First-principles data

When orthorhombic La₃BiS₆ (Cmc2₁, No. 36) is calculated with r2SCAN+rVV10, the mean Bader basin volume V_Bader of La is 21.3 Å^3, the mean Bader basin volume V_Bader of Bi is 25.8 Å^3 and the mean Bader basin volume V_Bader of S is 30.5 Å^3. We ran DFT-r2SCAN on HfZrRhZn (P4mm) and found that its per-atom electron population of the occupied Hf(5d) states is 3.2, its Hf 5d-band center vs. EF (occupied states) is -2.65 eV, its per-atom electron population of the occupied Zr(4d) states is 3.2, its Zr 4d-band center vs. EF (occupied states) is -2.20 eV, its per-atom electron population of the occupied Rh(4d) states is 8.3 and its Rh 4d-band center vs. EF (occupied states) is -3.23 eV. When TaFe4Ga (F-43m) is calculated with DFT-r2SCAN, the λ at the reflectance dip is 460 nm and the reflectivity at the bottom of the spectral dip is 51 %. When Mn4CrTe8 (C2/m) is calculated with r2SCAN+rVV10, the magnetisation μ0M is 0.63 T and the degree of spin polarisation at the Fermi energy is 91 %. When rhombohedral TlInO₃ (R3̄, No. 148) is calculated with DFT-r2SCAN, the heat of formation is -1.29 eV atom⁻¹. We ran DFT-r2SCAN on monoclinic Fe₆Ga₂Al (C2/m, No. 12) and found that its ħω_p is 5.23 eV, its √⟨v_F²⟩ is 6.37 ×10⁵ m/s, its ρλ is 13.5 ×10⁻¹⁶ Ω m², its minimum plasma energy ħω_p is 4.28 eV, its maximum plasma energy ħω_p is 5.77 eV and its best-axis ρλ is 11.4 ×10⁻¹⁶ Ω m². We ran r2SCAN+U on Ni3Mn(PO4)4 (Pm) and found that its computed energy gap for the semiconducting spin direction is 2.75 eV. We ran DFT-r2SCAN on monoclinic LaCuAu₂ (C2/c, No. 15) and found that its mean Bader basin volume V_Bader of La is 21.3 Å^3, its mean Bader basin volume V_Bader of Cu is 14.7 Å^3 and its mean Bader basin volume V_Bader of Au is 23.6 Å^3. We ran r2SCAN+rVV10 on trigonal KNaPaCl₆ (P3̄1c, No. 163) and found that its net magnetization is 0.11 μB per atom. When tetragonal RbNaMg₂P₂ (P4mm, No. 99) is calculated with r2SCAN+rVV10 shifted to the HSE06 gap, the computed absorption threshold measured from the band-gap energy is 0.09 eV, the optical absorption edge at 10 μm⁻¹ (direct transitions only) is 2.97 eV, the α_direct at λ = 589 nm is 1.7 per μm and the ideal solar conversion efficiency of a 0.5 micron thick PV cell without phonon-assisted absorption is 20.0 %. When trigonal Ti₃SCl₇ (P3, No. 143) is calculated with r2SCAN+U+rVV10, the E_hull is 12 meV/atom and the mass density is 2.79 g/cm^3. When TbCmV2O8 (I-4m2) is calculated with DFT-r2SCAN (remark: 4f levels left out), the computed band gap is 2.49 eV. When tetragonal Nb₈N (P4₂/mnm, No. 136) is calculated with DFT-r2SCAN, the DOS at EF is 0.82 per eV per atom. When monoclinic La₁₂Co₅Ru (C2/m, No. 12) is calculated with r2SCAN+rVV10, the Ru-site Vzz is -1.87 ×10²¹ V/m², the Ru quadrupolar asymmetry parameter ηQ is 0.13, the modulus of the ruthenium nuclear quadrupole coupling e²Qq/h is 20.8 MHz and the maximum ruthenium nuclear quadrupole resonance (NQR) frequency is 6.22 MHz. We ran DFT-r2SCAN on rhombohedral AgPd₂Rh₃Se₈ (R3m, No. 160) and found that its silver 4d density of states at the Fermi energy per eV per silver atom is 0.20, its palladium 4d density of states at the Fermi energy per eV per palladium atom is 0.63, its rhodium 4d density of states at the Fermi energy per eV per rhodium atom is 0.57 and its selenium 4p density of states at the Fermi energy per eV per selenium atom is 0.63. When orthorhombic Pt₃Cu₃In₂ (Pmmm, No. 47) is calculated with DFT-r2SCAN, the C11 is 243 GPa, the C12 is 143 GPa, the C13 is 146 GPa, the C22 is 221 GPa, the C23 is 142 GPa and the C33 is 234 GPa. When monoclinic K₂TlTeS (P2₁/m, No. 11) is calculated with r2SCAN+rVV10, the C_abs/V of a small sphere in water (400–700 nm) is 9.0 μm²/μm³ and the C_abs/V of a small sphere in water (700–1350 nm) is 12 μm²/μm³. We ran DFT-r2SCAN on tetragonal Hf₃PdPt₁₂ (P4/mmm, No. 123) and found that its per-atom electron population of the occupied Hf(5d) states is 2.9, its Hf 5d-band center vs. EF (occupied states) is -3.98 eV, its per-atom electron population of the occupied Pd(4d) states is 9.3, its Pd 4d-band center vs. EF (occupied states) is -2.39 eV, its per-atom electron population of the occupied Pt(5d) states is 8.9 and its Pt 5d-band center vs. EF (occupied states) is -3.60 eV. When GaPSe2S2 (P1) is calculated with r2SCAN+rVV10, the Ga-site Vzz is 2.47 ×10²¹ V/m², the Ga quadrupolar asymmetry parameter ηQ is 0.04, the modulus of the gallium nuclear quadrupole coupling e²Qq/h is 10.2 MHz, the maximum gallium nuclear quadrupole resonance (NQR) frequency is 5.10 MHz, the P-site Vzz is 0.40 ×10²¹ V/m² and the P quadrupolar asymmetry parameter ηQ is 0.70. We ran DFT-r2SCAN on monoclinic SrMgAu₁₁ (C2/m, No. 12) and found that its average net Bader charge per Sr atom is 1.51 e, its average net Bader charge per Mg atom is 1.64 e and its average net Bader charge per Au atom is -0.29 e. When tetragonal Ca₂Cu₃ZnSi₄ (P4̄m2, No. 115) is calculated with DFT-r2SCAN, the ρλ product along the least favorable axis is 21.3 ×10⁻¹⁶ Ω m². When monoclinic C₈H₁₆N₂O₂S₂ (P2₁/c, No. 14) is calculated with r2SCAN+rVV10, the atomic volume is 9.4 Å³/atom. When monoclinic Rb₂Sc₂ZrTe₆ (C2/m, No. 12) is calculated with r2SCAN+rVV10, the heat of formation is -1.36 eV atom⁻¹. We ran r2SCAN+rVV10 on monoclinic InNbOCl₄ (C2, No. 5) and found that its average electron effective mass is 1.30 m_e.